Simulation summary

1. neutral aqueous hydrolysis of GeH(SiH3)2–SiH3 (a cluster mimicking SiGe) at the Ge–Si bond, alternative direct route with no adduct rather than the lowest route found, in neat water with 3 additional explicit waters: ωB97M-V/C-PCM//B3LYP-D4 (remark: this method missed its lab check; rough, as a constrained structure stands in for a saddle; ωB97M-V's barriers for Ge and SiGe are far above those from measured etch rates) activation free energy at 25 °C (largest rise from the reactants or any earlier minimum) 223.7 kJ mol⁻¹